Computed values

* NO adsorbed on the Si-terminated Mo5Si3(110) surface: rev-vdW-DF2 adsorption-induced change in zero-point energy 0.06 eV, adsorbate net charge from Bader charge analysis -1.54 e, work function change upon adsorption at one adsorbate per 1.01 nm² 0.18 eV, highest harmonic wavenumber of the adsorbate 812 cm^-1
* reaction HNCO(g) + e⁻ → NCO⁺(g) + H(g) + 2e⁻, parent molecule: isocyanic acid: B2GP-PLYP-D3(BJ)//ωB97X-D3(BJ) (remark: this method's mean absolute error is over its lab check's limit) thermodynamic threshold energy at 0 K 16.44 eV
* hydroxylated β-Ga2O3(010) (5.8 terminal OH/nm², 5.8 bridging OH/nm²), Cl atom (in Cl3Hf; bonded to Hf; accepting an H bond from O) of the adsorbed product of the step O-H* + HfCl4 → O-HfCl3* + HCl, surface coverage 0.73 nm⁻²: PBEsol ΔSCF on r2SCAN+rVV10 geometries (remark: not checked against measurements; the product may have lower forms) Cl 2p3/2 CLS vs. Hf-bonded Cl in gas-phase HfCl4 -2.01 eV
* gaseous WCl, name: tungsten monochloride: binary-encounter-Bethe (BEB) theory on Hartree-Fock orbitals with an ωB97M-V threshold (remark: not checked against measurements; its ionization threshold is unsure; Hartree-Fock's electronic state may differ from DFT's) electron-impact TICS at 10 eV 0.374 Å², electron-impact TICS at 12 eV 1.14 Å², electron-impact TICS at 15 eV 2.77 Å², electron-impact TICS at 20 eV 5.09 Å², electron-impact TICS at 30 eV 7.63 Å², electron-impact TICS at 50 eV 9.21 Å²
* decomposition of surface-bound POF3 to surface-bound PF3 and oxygen adatom on Mo(110): rev-vdW-DF2 (remark: this method missed its lab check) forward activation barrier from the adsorbed reactant 0.05 eV, transition-state energy relative to the gas-phase reactant -1.71 eV
* clean W(110) surface, Cl atom (in Cl2HSi; bonded to Si) of reacted SiHCl3 (split into Cl2HSi (on W) and Cl (on W)), surface coverage 0.88 nm⁻²: r2SCAN ΔSCF on r2SCAN+rVV10 geometries (remark: its lab check passed, but had no case like this; other products may be lower) EB(Cl 2p3/2) (EF = 0, calibrated to one experimental line) 199.01 eV
* GaAs (F-43m) with Be on 3.7% of the Ga sites (8.1×10²⁰ cm⁻³), periodic array of neutral dopants, at the undoped r2SCAN lattice, no spin-orbit coupling: LAK on r2SCAN geometries (remark: the same calculation in HSE06 missed its lab check) shift of the absorption onset to higher energy on adding as many holes to the rigid bands of the undoped host 0.454 eV, conductivity effective mass of the undoped host with the same number of holes in the rigid-band model 0.431 mₑ, unscreened plasma energy Ep for an equal density of holes in the frozen band structure of the undoped crystal 1.61 eV
* gaseous Sn(vinyl)4: PBE0-D3(BJ) Sn-C bond distance, center to ligand 2.132 Å, IAO atomic charge at the Sn centre 1.13 e, QTAIM atomic charge q(Sn) at the central atom 1.66 e
* gaseous RhCl3: PW6B95-D3(BJ)//ωB97X-D3(BJ) (remark: a ground state's spin is unsure) relative energy of the triplet state (singlet taken as zero) -3.1 kJ/mol, energy of the quintet relative to the singlet 22.2 kJ/mol
* bare NiAl(110), surface Al atom (bonded to 6 Ni and 2 Al, and to 2 F of the adsorbate; 0.3 Å above the adsorbate-free surface's top heavy atom) beside reacted F2 (split into 2 × F (on Al)), coverage 1.08 per nm²: RPBE ΔSCF on r2SCAN+rVV10 geometries (remark: its lab check passed, but had no case like this; its calibration, in a metal, may not carry over; other products may be lower) EB(Al 2p3/2) (EF = 0, calibrated to one experimental line) 73.62 eV
* dissociation of HfFCl2 into HfCl2 and F in the gas phase: PBE0-D3(BJ)//ωB97X-D3(BJ) (remark: not checked against measurements) ΔE_diss(0 K) 6.76 eV
* amorphous Al2O3 film surface with an areal OH density of 7.2/nm², reaction [C4H10O3P]* + Mo(PhEt)2 → [C4H10O3P]Mo(PhEt)* + PhEt (Mo(PhEt)2 = bis(ethylbenzene)molybdenum) at a full inhibitor layer of butylphosphonic acid (bound by BuPO3H2 + OH* → PC4H10O3* + H2O; 5.4 per nm²), simulation cell cross-section 1.11 nm²: optB88-vdW//r2SCAN+rVV10 (remark: not checked against measurements; one patch of a glass that a learned potential made; the reference layer relaxed to a lower form; the separated products may be too high; the slab has a lower form) ΔE_rxn (separated reactants → separated products) 2.26 eV
* 4H-SiC, W incorporated on the Si sublattice, charge-state-specific ground-state geometry: HSE06 (remark: not checked against measurements) min eig(Pij), elastic dipole tensor, q = +2, EF − E_VBM = 0 (positive for expansion) -1.4 eV, elastic dipole P_mid (intermediate eigenvalue, positive for outward expansion of the crystal), charge +2, EF = VBM 12.5 eV, largest eigenvalue of the defect force-dipole tensor at charge +2, with the Fermi level at the valence band edge (positive when the defect expands the lattice) 12.5 eV
* Si-doped rocksalt GaN with Si on 18.8% of cation sites and charge-compensating cation vacancies on 6.25%, unstressed, disorder represented by a single Ga36Si9N48 quasirandom cell: r2SCAN (remark: not checked against measurements) a-axis lattice parameter 4.172 Å
* surface reaction CH2CHCHCH2O* + O* ⟶ CH2CHCHCHO* + OH* on the Ru(0001) slab: optB88-vdW//rev-vdW-DF2 (remark: not checked against measurements) surface reaction energy ΔE, each adsorbate in its own cell 0.36 eV
* reactant complex of the gas-phase reaction MoO2Br2 + Si(OH)(NH2)3 → MoO2(OSi(NH2)3)Br + HBr, singlet; second reactant: a molecular model of a silanol on nitride; surface modeled: silicon nitride: ωB97X-D3(BJ) entropy with respect to the infinitely separated reactants (298 K, 1 bar) -195.8 J/(mol K), Mo–N bond length (additional bond between the reactants) 2.35 Å, Mayer bond order (MBO) of the additional Mo–N bond linking the reactants 0.38, q_Hirshfeld (first reactant fragment) -0.28 e